DFT results

PBEsol gives the (100) face of MnP-type RhGe (11.4 Å slab) a N(E) within ~0.2 eV of EF of 0.578 states/eV per atom.
LDA gives arsenic substituting for selenium (As(Se)) (next to 3 Sn) in SnTaSe4 (P-3m1) (substitution level 1/16) a N(E) within ~0.4 eV of EF of 0.396 states/eV per atom.